DFT results

At the rVV10+U level, Zn₂SnSiP₄ (I-4, #82) shows a volume of 21.4 A^3/atom.